{"compound": "Al₂Ti₅W", "space_group": "P4̄m2, tetragonal", "method": "r2SCAN+D3(BJ)", "remark": "doubtful: it includes the strain energy of another functional's geometry", "formation energy per atom [eV/atom]": -0.2}
{"compound": "TiZr3SSe7", "space_group": "P3m1", "method": "optB88-vdW", "formation energy per atom [eV/atom]": -1.4}
{"compound": "Ti₂TaC", "space_group": "Cmmm, orthorhombic", "method": "MS2", "remark": "doubtful: it includes the strain energy of another functional's geometry", "formation energy per atom [eV/atom]": -0.4}
{"compound": "Pb₂KCsAs₂", "space_group": "P3m1, trigonal", "method": "PBEsol", "formation energy per atom [eV/atom]": -0.3}
{"compound": "Nb₃TaN₄", "space_group": "C2/c, monoclinic", "method": "rev-vdW-DF2", "remark": "doubtful: it includes the strain energy of another functional's geometry", "formation energy per atom [eV/atom]": -1.3}
{"compound": "CuNiCoW", "space_group": "Pmmm, orthorhombic", "method": "PBEsol", "formation energy per atom [eV/atom]": 0.2}
{"compound": "Cd₃PbSe₂S₂", "space_group": "P1, triclinic", "system": "ordered, space group P1, 68% unlike pairs", "method": "SevenNet-l3i5 (machine-learned potential)", "formation energy per atom [eV/atom]": -0.6}
{"compound": "BiAg₂Pd₃", "space_group": "Cmmm, orthorhombic", "method": "r²SCAN", "formation energy per atom [eV/atom]": -0.1}
{"compound": "Hf₄BN₃", "space_group": "Pm3̄m, cubic", "method": "PBEsol", "formation energy per atom [eV/atom]": -1.7}
{"compound": "In₄Ag₃LiBa₂", "space_group": "P4̄m2, tetragonal", "method": "MS-PBEl", "formation energy per atom [eV/atom]": -0.3}
{"compound": "Fe₂Ba₂OSe₂Br₂", "space_group": "I4/mmm, tetragonal", "method": "LDA", "remark": "doubtful: it includes the strain energy of another functional's geometry", "formation energy per atom [eV/atom]": -1.3}
{"compound": "BiZr₂Y₂Sb", "space_group": "Cmmm, orthorhombic", "method": "PBEsol", "formation energy per atom [eV/atom]": -0.8}